First-principles data

GFN1-xTB (tight binding) run on SnSi3C2Ge2 (space group R3m) finished: volume per atom = 16.6 Å³ per atom
GFN1-xTB (tight binding) run on ordered NbMoSe2.5S0.5 (space group Pm), (001) in-plane biaxial strain of +1.6% finished: volume per atom = 19.2 Å³ per atom